PBEsol Born charges gives the cell's unreacted O-H bonds (4, held in place) around the step O-H* + SiCl4 → O-SiCl3* + HCl on a-SiO2 (4.1 OH/nm²) (cell area 1.5 nm²) (remark: not checked against measurements; one small patch, and a learned potential made the glass; the product may have lower forms; rough, from few k-points) an integrated molar absorption coefficient summed over their IR stretching bands (after the step, field normal to the surface) of 38 km/mol. PBEsol Born charges predicts that the cell's unreacted Si-H bonds (8, held in place) around the step SiH2Cl* → SiH* + HCl(g) (at two bonded surface atoms (Si-SiH2Cl and Si-H)) on otherwise H-covered Si(110) (1.3 nm² cell) (remark: not checked against measurements; the product may have lower forms; rough, from few k-points) has an integrated molar absorption coefficient summed over their IR stretching bands (after the step, field normal to the surface) of 44 km/mol. PBEsol Born charges gives the cell's unreacted Ge-H bonds (4, held in place) around the step Ge-H* + Hf(NMe2)4 → Ge-Hf(NMe2)3* + HNMe2 on H/Ge(100)-(2×1) at 1 ML coverage (one H on each dimerized Ge) (cell area 1.3 nm²) (remark: not checked against measurements; rough, from few k-points) a summed IR stretch intensity (before the step, E ⊥ surface) of 102 km/mol. PBEsol Born charges predicts that the cell's unreacted N-H bonds (21, held in place) around the step N-H* + HfCp(NMe2)3 → N-Hf(C5H5)(NMe2)2* + HNMe2 on β-Si3N4(0001) with 6.0 NH2/nm² and 6.0 NH/nm² (cell area 1.5 nm²) (remark: not checked against measurements; the product may have lower forms; rough, from few k-points) has an integrated molar absorption coefficient summed over their IR stretching bands (after the step, field normal to the surface) of 189 km/mol.